{"formula": "α-As2Te3", "case": "Gd-for-As substitution, at the 4i position with 3 Te nearest neighbours at 2.67 Å on average", "xc": "r²SCAN+rVV10 with HSE06 band edges", "remark": "a lower state may be missing; this method missed its lab check", "only thermodynamically stable charge state [e]": 0.00}
{"formula": "Sn atom occupying an Ta site in amorphous Ta4N", "case": "sample mean, one value per site", "xc": "PBEsol on r²SCAN geometries", "remark": "not checked against measurements; a learned potential made the glass; some hops don't start from their lowest state; some hops differ from the host atom's; only 2 sites gave a value; sites were chosen for an easy hop of the host's atom", "binding energy of the solute–V_Ta pair at neighbouring sites (positive = bound) [eV]": 0.27}
{"formula": "wurtzite AlN", "sg": "P63mc", "case": "Al monovacancy paired with a Zn-for-Al substitution, charge 0, spin 1, about Cs symmetry, nucleus: Al with 4 N at 1.84 to 1.89 Å, 1.89 Å from the atom with the most spin, mean of 2 alike", "xc": "HSE06 hybrid DFT", "remark": "the ground state is unsure; may be spin-contaminated", "²⁷Al nuclear quadrupole coupling constant (NQCC) [MHz]": 4.61, "η_EFG": 0.89, "site spin magnetisation (Voronoi-cell integration) [electrons]": 0.001, "integrated s spin density inside the atomic PAW sphere [electrons]": -0.003, "Np↑ − Np↓ in the atom's PAW sphere [electrons]": -0.005, "d-projected spin magnetization within the atom's PAW sphere [electrons]": 0.004}
{"formula": "CHNH–H bond-breaking step CHNH2* → CHNH* + H* on Al-terminated D023-ZrAl3(110)", "xc": "optB88-vdW//rev-vdW-DF2", "remark": "not checked against measurements", "ΔEr (each adsorbed species calculated separately) [eV]": -0.59}
{"formula": "amorphous In-Ga-Zn oxide (In:Ga:Zn = 10:1:1)", "case": "O atom (bonded to 3 In and 1 Zn at 2.08 to 2.22 Å), defect-free, quenched sample 5", "xc": "r²SCAN with semicore states", "remark": "such values missed their lab check; a learned potential made the glass", "¹⁷O quadrupole coupling constant (C_Q) [MHz]": -4.29}
{"formula": "aniline adsorbed on Ge(111), with one Cl on each top Ge atom", "case": "associative (non-dissociative) adsorption at 0.80 nm⁻²", "xc": "r²SCAN+rVV10", "surface deformation energy [eV]": 0.01, "adsorbate deformation energy [eV]": 0.00, "adsorbate-slab interaction energy, excluding deformation energies [eV]": -0.42, "nonlocal correlation contribution to the adsorption energy (dispersion) [eV]": -0.26}
{"formula": "single platinum adatom at an A-type step, with its square microfacet, on Al(111)", "xc": "r²SCAN+rVV10", "remark": "the adatom is metastable, as it's lower once it enters or rearranges the surface", "distance to the closest Al atom at the foot of the step [Å]": 2.40, "absolute value of the Hirshfeld magnetic moment at the step's foot [μ_B]": 0.00}
{"formula": "WN", "sg": "Pm-3m", "case": "Ir_i migration", "xc": "optB86b-vdW on r²SCAN geometries", "remark": "not checked against measurements", "barrier to long-range 3D migration [eV]": 5.11, "formation energy of the highest transition state for Ir migration, referenced to bulk Ir [eV]": 7.82, "E_int − E_min, with E_int for the true interstitial and E_min for the lowest-energy form, on a host site [eV]": 0.66, "migration barrier for purely interstitial diffusion, without occupying a host lattice site [eV]": 5.29}
{"formula": "amorphous indium-zinc oxide (1:2 In:Zn)", "case": "In atom (bonded to 5 O at 2.10 to 2.24 Å), undefected host, quenched structure no. 4", "xc": "r²SCAN with semicore states", "remark": "such values missed their lab check, which had only other elements; a learned potential made the glass", "nuclear quadrupole interaction constant C_Q(¹¹⁵In) [MHz]": -132}
{"formula": "amorphous-phase SiO2, θ(F) = 4.1 nm⁻²", "case": "ligand transfer F* + SiCl3(CH3) → Cl* + SiFCl2(CH3), which hands Cl to a top Si atom (originally bonded to 3 O and 1 F), in-plane supercell area: 1.45 nm2", "xc": "transition-state theory on rev-vdW-DF2//r²SCAN+rVV10", "remark": "r2SCAN+rVV10 missed its lab check on barriers; one patch of a glass that a learned potential made; the surface is metastable, as it has a lower form", "log10 of the gas-surface reaction rate per open site in s⁻¹ at 1 Torr and 150 °C, gas phase as the initial state": -17.6, "log10 of the gas-surface reaction rate per open site in s⁻¹ at 1 Torr and 250 °C, gas phase as the initial state": -14.2, "log10 of the gas-surface reaction rate per open site in s⁻¹ at 1 Torr and 350 °C, gas phase as the initial state": -11.8, "log10 of the rate constant (s⁻¹) from the adsorbed state at 150 °C": -10.6, "log10 of the rate constant (s⁻¹) from the adsorbed state at 250 °C": -6.4, "log10 of the rate constant (s⁻¹) from the adsorbed state at 350 °C": -3.5}
{"formula": "gaseous Rh(cyclo[CH2CHCHCHCHCH])(MeCp)", "xc": "ωB97X-D3(BJ)", "dipole moment μ [D]": 0.51}
{"formula": "F-covered bixbyite In2O3(111) with 3.4 F atoms per nm²", "case": "ligand transfer F* + Al(CH3)3 → CH3* + AlF(CH3)2, which hands CH3 to a top In atom (originally bonded to 3 O and 3 F; already with 1 CH3 in place of as many F), in-plane supercell area: 1.78 nm2", "xc": "HSE06-D3(BJ)//r²SCAN+rVV10", "remark": "not checked against measurements; the reagent may bind far more strongly at the surface's O", "binding energy of the reactant on the surface before reaction (negative if bound) [eV]": -1.77}
{"formula": "adsorption structure of HCOOH on bare, non-hydroxylated m-HfO2(001)", "case": "associative (non-dissociative) adsorption at 0.95 nm⁻²", "xc": "rev-vdW-DF2//r²SCAN+rVV10", "remark": "the surface is metastable, as it has a lower form; at best metastable, as a reacted form is lower in r2SCAN+rVV10; a bond of the surface opens", "adsorption energy (negative if bound) [eV]": -2.40}
{"formula": "reaction Fe(CO)3(PF3)(g) + e⁻ → Fe(CO)3(g) + PF3⁻(g)", "xc": "r²SCAN-D4//ωB97X-D3(BJ)", "remark": "not checked against measurements; a ground state's spin is unsure", "0 K thermochemical limit for the reaction [eV]": 1.71}
{"formula": "wurtzite GaN", "sg": "P63mc", "case": "interstitial O, charge -2, C3v symmetry, local vibrational mode: the 2nd highest of 3 found about its light atoms, in a phonon gap", "xc": "PBEsol at r²SCAN's lattice", "remark": "its lab check passed, but had no case like this", "harmonic vibrational frequency [cm⁻¹]": 419}
{"formula": "adsorbed MoBr3 on silicon-terminated MoSi2(10-11) (hexagonal polymorph)", "xc": "rev-vdW-DF2", "remark": "the surface itself rearranges; some starts fell apart, so it may be short-lived", "adsorption zero-point energy difference, adsorbed minus free state [eV]": 0.03, "total net Bader charge summed over the adsorbate atoms [e]": -0.97, "ΔΦ upon adsorption (1 adsorbate per 1.07 nm²) [eV]": 0.40, "ω_max of the adsorbate (harmonic) [cm⁻¹]": 268}
{"formula": "zinc-blende GaAs", "case": "N-for-As substitution paired with antisite Ga on the As sublattice, charge +1, spin 1/2, about C1 symmetry, nucleus: As with 4 Ga at 2.44 to 2.47 Å, 4.16 Å from the atom with the most spin", "xc": "HSE06 hybrid DFT", "remark": "the isotropic part lacks core polarization; in a test radical the isotropic part was over 25% off the all-electron value", "⁷⁵As A-tensor principal value closest to zero [MHz]": -0.49, "⁷⁵As principal hyperfine coupling constant of intermediate magnitude [MHz]": -3.72, "largest-magnitude principal value of the ⁷⁵As hyperfine tensor [MHz]": 50.7}
{"formula": "the aqueous cleavage of the Si-N bond of Si(OH)3-N(SiH3)2 (a cluster model of silicon nitride) by H2O2 (keeping its O-O bond)", "case": "3 further explicit waters, etchant at 1 mol/L, associative path", "xc": "PBE0-D3(BJ)/SMD//B3LYP-D4", "remark": "this method missed its lab check; in ωB97M-V/SMD it lies below a neighboring minimum, so is no barrier from that side", "ΔG‡(TS1) vs. separated reactants (Si–O formation + H transfer, 25 °C) [kJ mol⁻¹]": 73.1}
{"formula": "amorphous In-Zn oxide (In:Zn = 5:1)", "case": "In atom (bonded to 5 O; 2.64 Å from the defect) at interstitial H (charge -1; as a hydroxyl; nearest metals In at 2.6 Å, In at 2.7 Å, In at 2.7 Å, In at 3.0 Å and In at 3.1 Å)", "xc": "r2SCAN meta-GGA", "remark": "such values missed their lab check, which had only other elements; a learned potential made the glass; it may ionize in a larger cell; metals trap two of the electrons, and in HSE06 such forms are almost never as stable as charge +1; includes a lasting rearrangement of the glass", "nuclear quadrupole interaction constant C_Q(¹¹⁵In) [MHz]": -230, "quadrupolar asymmetry": 0.85}
{"formula": "N(CH3)3 adsorbed on Al/Cu-terminated η2-CuAl(001) (axes b < c < a)", "xc": "r²SCAN+rVV10//rev-vdW-DF2", "remark": "the same calculation in rev-vdW-DF2 missed its lab check", "adsorption energy E_ads (negative = bound) [eV]": -1.38, "reaction energy to form it from the gases CH4, NH3 and H2 [eV]": 1.58}
{"formula": "vacancy-compensated Ca-doped Pca2₁ Hf0.75Zr0.25O2, Ca on 6.25% of cation sites and vacancies on 3.12% of O sites", "case": "zero external stress, single Hf23Zr7Ca2O62 SQS cell, concerted ferroelectric switching via tetragonal geometry", "xc": "DFT-LDA", "remark": "not checked against measurements; the tetragonal structure is distorted", "barrier height for polarization switching [meV per formula unit]": 48.8, "energy of the switched state referenced to the as-built state, dopants staying on the same sites [meV per formula unit]": 36.8, "spontaneous polarization Ps (half the switched charge along c) [μC/cm2]": 46.9}
{"formula": "amorphous In-Ga-Zn oxide (In:Ga:Zn = 2:1:2)", "case": "O atom (bonded to 2 In and 1 Zn; 3.64 Å from the defect) at an O vacancy holding one H (charge +1; as H on metal; the missing O was bonded to 2 In and 1 Ga; nearest metals In at 2.0 Å, Ga at 2.0 Å, In at 2.1 Å, Ga at 3.2 Å and Zn at 3.6 Å)", "xc": "HSE06 on r²SCAN geometries", "remark": "such values missed their lab check; a learned potential made the glass; includes a lasting rearrangement of the glass", "¹⁷O quadrupole coupling constant (C_Q) [MHz]": 2.42}
{"formula": "Mg/Hf co-substituted Al0.75Sc0.25N in the layered hexagonal phase, kept flat, with cation-site fractions of 8.33% and 8.33%, respectively", "case": "cell and ions relaxed to zero stress, single Al28Sc12Hf4Mg4N48 SQS cell", "xc": "DFT-LDA", "remark": "not checked against measurements", "ΔE vs. wurtzite (B4) [meV per formula unit]": 8.1}
{"formula": "fully strained Si0.5Ge0.5 epilayer on (001)-oriented silicon", "case": "Ge atom (bonded to 3 Si at 2.37 to 2.41 Å and 1 Ge at 2.44 Å; 3.8 Å from the defect's centre; 4.9 Å into the Si0.5Ge0.5 from the interface) at a Ge vacancy (charge -1; spin moment 1 μB; 2.1 Å into the Si0.5Ge0.5 from the interface) in a stack", "xc": "HSE06 hybrid DFT", "remark": "one small model of the interface", "Ge IAO charge (ground state) [e]": -0.08}
{"formula": "Ru(10-10) slab, initially bare, with F surface coverage of 26.2 atoms per square nanometre", "case": "in-plane supercell area: 0.92 nm2", "xc": "r²SCAN+rVV10", "remark": "a rebuilt layer, which a real surface needn't reach; its electronic state is in doubt; r2SCAN+rVV10's magnetism here may be an artefact; this method missed its lab check on level shifts", "WF [eV]": 7.17, "ΔΦ relative to the unmodified surface [eV]": 2.31}
{"formula": "hydroxylated alpha-Al2O3 (0001) carrying 15.3 × 10¹⁴ bridging OH/cm²", "case": "band of the O-H stretch of weakly hydrogen-bonded OH bonded to two Al (mixed with the O-H stretch of hydrogen-bonded OH bonded to two Al; one mode per cell) at the reacting site after the step O-H* + SiH2Cl2 → O-SiH2Cl* + HCl, slab model with a cell area of 1.4 nm²", "xc": "GGA-PBEsol", "remark": "such values missed their lab check in r2SCAN+rVV10; the product may have lower forms", "harmonic frequency [cm⁻¹]": 3643}
{"formula": "cubic BN", "case": "Fe-for-B substitution, total magnetization (μB): 0 for q = +1, 1 for q = 0, metastable minimum for q = 0", "xc": "HISS", "remark": "a lower electronic state was found; such values missed their lab check", "photon energy of vertical emission on electron capture at charge +1, if radiative [eV]": 3.90, "vertical defect-to-conduction-band transition energy, initial charge 0 [eV]": 5.19, "vertical PL energy, valence band hole captured by the defect at q = 0 [eV]": 1.46, "vertical optical ionization energy, hole to the valence band, initial charge state +1 [eV]": 2.76}
{"formula": "hydroxylated cubic bixbyite Y2O3(111) (3.1 bridging OH/nm²)", "case": "O atom (in ClMoO2; bonded to Mo, and to Y of the surface) of reacted MoO2Cl2 (split into ClMoO2 (on O and Y) and Cl (on Y)), 0.52 nm⁻² coverage", "xc": "HSE06 ΔSCF on r²SCAN+rVV10 geometries", "remark": "its lab check passed, but had no case like this; other products may be lower", "binding energy Eb of the oxygen 1s level with respect to the vacuum level of the surface without adsorbates (calibrated to one measured line) [eV]": 534.16, "ΔEB(O 1s) relative to the substrate line [eV]": 1.35}
{"formula": "SiH2Cl2 adsorbed on graphite(0001)", "case": "coverage 0.77 per nm², intact", "xc": "rev-vdW-DF2//r²SCAN+rVV10", "remark": "not checked against measurements", "adsorption energy (negative if bound) [eV]": -0.35}
{"formula": "monoclinic ZrO2", "sg": "P21/c", "case": "Ti-for-Zr substitution, charge -1, spin 1/2, about C1 symmetry, nucleus: Zr with 7 O at 2.08 to 2.27 Å, 3.45 Å from the atom with the most spin", "xc": "r²SCAN on HSE06 geometries", "site spin magnetisation (Voronoi-cell integration) [electrons]": 0.005}
{"formula": "TiSi2(001) (Strukturbericht C54, clean surface)", "case": "surface Ti atom (bonded to 8 Si, and to Cl and Al of the adsorbate; 0.1 Å above the adsorbate-free surface's top heavy atom) beside reacted AlMeCl2 (inserted into a surface bond), 0.64 nm⁻² coverage", "xc": "RPBE ΔSCF on r²SCAN+rVV10 geometries", "remark": "its lab check passed, but had no case like this; the thin slab distorts; the surface is metastable, as it has a lower form; its calibration, in a metal, may not carry over; other products may be lower", "Ti 2p3/2 binding energy (referenced to the Fermi level, calibrated to one measured line) [eV]": 454.13}
{"formula": "amorphous 5:1:6 indium-gallium-zinc oxide", "case": "O atom (bonded to 3 In and 1 Ga; 2.86 Å from the defect) at an O vacancy holding two H (charge 0; as one H on metal and a hydroxyl; the missing O was bonded to 2 In and 1 Ga; nearest metals Ga at 1.9 Å, In at 2.3 Å, In at 2.5 Å, Zn at 3.2 Å and Zn at 3.8 Å)", "xc": "r2SCAN meta-GGA", "remark": "such values missed their lab check; a learned potential made the glass; it may ionize in a larger cell", "¹⁷O quadrupole coupling constant (C_Q) [MHz]": -3.60, "quadrupolar asymmetry": 0.70}